Compound; Symmetry; Case; Method; Adsorption energy of whole H2O in r2SCAN [eV]
Cu2GaS3; Fdd2, No. 43; (111) surface plane; DFT (r2SCAN); -0.88
TiMoTe; I4/mmm, No. 139; (001) surface plane; DFT (r2SCAN); -0.75
CaNi7Pt56; Fm-3m, No. 225; (111) surface plane; DFT (r2SCAN); -0.90
Ta7Nb2Au4C6; P2/m; (001) surface; DFT (r2SCAN); -0.28
RuIrSiP; P21/c; (100) surface; DFT (r2SCAN); -0.27
Na2Pt3P; R-3m, No. 166; (0001) surface plane; DFT (r2SCAN); -0.70
Mg2Ti3N2; P-3m1, No. 164; (0001) surface plane; DFT (r2SCAN); -0.41
Ta3NbGeC3S; C2/m; (100) surface; DFT (r2SCAN); -0.14